We ran MACE-MPA-0 (machine-learned potential) on Pt1 S4 Ti1 (#164) (remark: doubtful: it includes the strain energy of another functional's geometry) and found that its heat of formation is -0.79 eV atom⁻¹.

We ran rSCAN on PtNi4Al5 (P4/m) (remark: doubtful: it includes the strain energy of another functional's geometry) and found that its heat of formation is -0.74 eV atom⁻¹.

When Cd2Hg2Se3Te (R3m) is calculated with OFR2 (remark: doubtful: it includes the strain energy of another functional's geometry), the heat of formation is -0.41 eV atom⁻¹.

We ran MS1 on As1 Be1 P1 Rb4 (#8) (remark: doubtful: it includes the strain energy of another functional's geometry) and found that its heat of formation is -0.44 eV atom⁻¹.

We ran LAK on Hg1 Sn1 Sr2 (#221) (remark: doubtful: it includes the strain energy of another functional's geometry) and found that its heat of formation is -0.50 eV atom⁻¹.

We ran RPA@PBEsol on Ga1 Rh2 V1 (#139) (remark: doubtful: it includes the strain energy of another functional's geometry) and found that its heat of formation is -0.62 eV atom⁻¹.

When C2 Si2 Ta1 Ti3 (#25) is calculated with MS0, the heat of formation is -0.23 eV atom⁻¹.

When Li2ReO3 (R-3c) is calculated with r2SCAN meta-GGA (remark: not the ground state; doubtful), the heat of formation is -1.82 eV atom⁻¹.